Q: What does r2SCAN with a full core hole give for an O atom (neighbours Ga at 1.81 Å (which has 4 O), Ga at 1.84 Å (4 O), Ga at 2.06 Å (6 O)) in In-Ga-O in the amorphous phase (In:Ga at. ratio 1:5) (defect-free, quenched sample 3, 1 eV broadening, energy scale calibrated to ZnO's measured peak) (remark: such values missed their lab check; a learned potential made the glass)?
A: The O K-edge onset energy (σ = 0.25 Mb) is 532.65 eV, the O K-edge XAS centroid (528–548 eV) is 538.90 eV, the O K-edge NEXAFS peak position (1st of 2) is 535.7 eV and the O K-edge photoabsorption peak location (no. 2 of 2) is 539.1 eV.

Q: What does DFT (r2SCAN) give for the C_{O}-Y_{Hf} complex in ZrHfO₄ [No. 7] (an ordered alloy, in its lowest form at each charge) (remark: the pair may not be bound; the supercell may bias an open shell's anisotropy; not checked against measurements)?
A: The min eig(Pij), elastic dipole tensor, q = -2, EF − E_VBM = 0 (positive for expansion) is 13.1 eV, the median eigenvalue of Pij for q = -2 and EF = Ev (positive = lattice expansion) is 19.8 eV and the highest elastic dipole principal value for the defect with charge -2, Fermi level at the top of the valence band (expansion positive) is 23.5 eV.

Q: What does r2SCAN ΔSCF give for the O atom (of those within 4 Å) whose 1s level changes most at an O vacancy holding one H (charge +1) in In-Ga-O in the amorphous phase (In:Ga at. ratio 1:1) (remark: not checked against measurements; a learned potential made the glass; without the cell's charged background, about 0.2 eV higher per unit of positive charge; some sites aren't minima in HSE06; some sites include a lasting rearrangement of the glass)?
A: The average O 1s binding energy shift of 24 sites with respect to the O average in the defect-free film is 0.22 eV, the minimum ΔEB(O 1s) over 24 sites, referenced to the mean for O in the defect-free film is -0.56 eV, the highest O 1s core-level shift among 24 sites, relative to the mean O 1s binding energy of the defect-free film is 1.30 eV, the O 1s XPS binding-energy shift from the element's average in the defect-free film (mean over the 4 sites 3-fold coordinated by Ga) is 0.57 eV, the O 1s XPS binding energy shift from the oxygen average of the defect-free film, mean of the 5 sites coordinated to 2 In and 1 Ga is 0.17 eV and the O 1s XPS binding energy shift from the oxygen average of the defect-free film, mean of the 4 sites coordinated to 2 In and 2 Ga is 0.23 eV.

Task: estimate the DFT (PBEsol) result for interstitial B at the coincidence interface of Pnma NiSi(010) with Ta-terminated WC-type TaN(0001) (one solute atom per 1.42 nm², matched at 5:19 surface cells, rotated by 7.4°, TaN strained by 3.5% and -3%) (remark: the same calculation in r2SCAN missed its lab check; an idealized interface, with no sites tried inside the TaN; the conductor would break within itself first).
Answer: Δ(2γ_int) per solute atom in the Rice-Wang model, solute on the TaN fracture surface (negative = embrittling) 0.42 eV